Simulation summary

According to DFT-HSE06, an Au interstitial defect in 4H-SiC (minimum-energy configuration at every charge state) (remark: not checked against measurements) has a change in formation energy at a hydrostatic volume change of -1.5% (charge +1, Fermi level at the valence band top) of 387 meV, a change in formation energy at a hydrostatic volume change of +1.5% (charge +1, Fermi level at the valence band top) of -375 meV, a change in formation energy at -2% biaxial strain in the (001) plane (charge +1, Fermi level at the valence band top) of 1001 meV, a change in formation energy at +2% biaxial strain in the (001) plane (charge +1, Fermi level at the valence band top) of -797 meV, a change in formation energy at -1% strain under uniaxial stress along [100] in the most favourable orientation (charge +1, Fermi level at the valence band top) of 245 meV and a change in formation energy at +1% strain under uniaxial stress along [100] in the most favourable orientation (charge +1, Fermi level at the valence band top) of -146 meV.
According to DFT-HSE06, interstitial W in diamond cubic Si [Fd-3m] (in its lowest form at each charge) has a change in formation energy at a hydrostatic volume change of -1.5% (charge +1, Fermi level at the valence band top) of 46 meV, a change in formation energy at a hydrostatic volume change of +1.5% (charge +1, Fermi level at the valence band top) of -41 meV, a change in formation energy at -2% biaxial strain in the (001) plane in the most favourable orientation (charge +1, Fermi level at the valence band top) of 172 meV, a change in formation energy at +2% biaxial strain in the (001) plane in the most favourable orientation (charge +1, Fermi level at the valence band top) of 100 meV, a change in formation energy at -1% strain under uniaxial stress along [110] in the most favourable orientation (charge +1, Fermi level at the valence band top) of 88 meV and a change in formation energy at +1% strain under uniaxial stress along [110] in the most favourable orientation (charge +1, Fermi level at the valence band top) of 19 meV.
At the DFT-HSE06 level, the vacancy–F complex (V_O–F_O) in ferroelectric orthorhombic HfO₂ (minimum-energy configuration at every charge state) (remark: not checked against measurements) shows a change in formation energy at a hydrostatic volume change of -1.5% (charge +1, Fermi level at the valence band top) of -36 meV, a change in formation energy at a hydrostatic volume change of +1.5% (charge +1, Fermi level at the valence band top) of 24 meV, a change in formation energy at -2% biaxial strain in the (001) plane (charge +1, Fermi level at the valence band top) of -30 meV, a change in formation energy at +2% biaxial strain in the (001) plane (charge +1, Fermi level at the valence band top) of -14 meV, a change in formation energy at -1% strain under uniaxial stress along [100] (charge +1, Fermi level at the valence band top) of 12 meV and a change in formation energy at +1% strain under uniaxial stress along [100] (charge +1, Fermi level at the valence band top) of -16 meV.
According to DFT-HSE06, the Li–B complex (Liᵢ–B_Ga) in wurtzite GaN [P6₃mc] (minimum-energy configuration at every charge state) (remark: not checked against measurements) has a change in formation energy at a hydrostatic volume change of -1.5% (charge +1, Fermi level at the valence band top) of -160 meV, a change in formation energy at a hydrostatic volume change of +1.5% (charge +1, Fermi level at the valence band top) of 152 meV, a change in formation energy at -2% biaxial strain in the (001) plane (charge +1, Fermi level at the valence band top) of -293 meV, a change in formation energy at +2% biaxial strain in the (001) plane (charge +1, Fermi level at the valence band top) of 386 meV, a change in formation energy at -1% strain under uniaxial stress along [100] in the most favourable orientation (charge +1, Fermi level at the valence band top) of -14 meV and a change in formation energy at +1% strain under uniaxial stress along [100] in the most favourable orientation (charge +1, Fermi level at the valence band top) of 73 meV.